Calculated properties

| Compound | Symmetry | Case | Method | Remark | Result | experimental value |
|---|---|---|---|---|---|---|
| ZnAuP3 | C2/m | +1.5% uniaxial strain along [100] | SevenNet-0 (machine-learned potential) | - | strain energy per atom 0.744 meV per atom; uniaxial stress (tension positive) 0.868 GPa | - |
| SnGe2N4 | Pm | - | MACE-MPA-0 (machine-learned potential) | - | bulk modulus B 115 GPa | - |
| Zr2FeLiO6 | Pmm2 | at 8 GPa | r2SCAN | - | calculated energy gap 0.23 eV | - |
| cubic gallium(III) antimonide | - | - | r2SCAN | - | volume per atom 28.8 Å³/atom | - |
| MoCrO6 | Pm | - | r2SCAN | doubtful | me* 1.45 m0 | - |
| NaS | Pm-3m | - | PBE | - | formation energy from the elements -0.45 eV atom⁻¹ | NaS (P-62m): formation enthalpy = -201.3 kJ/mol (298 K) |
| Zr3TiN4 | P4/mmm | +1.5% biaxial strain in the (001) plane | PBE | - | a 3.252 Å; c-axis lattice parameter 8.967 Å; theoretical density 6.612 g/cm3; average nearest-neighbour interatomic distance 2.204 Å; shortest N nearest-neighbour distance 2.170 Å; maximum first-shell bond length around nitrogen 2.314 Å | - |
| sodium lanthanum titanate (NaLaTi2O6) | Fm-3m | - | HSE06 | - | calculated Eg (direct) 3.218 eV | - |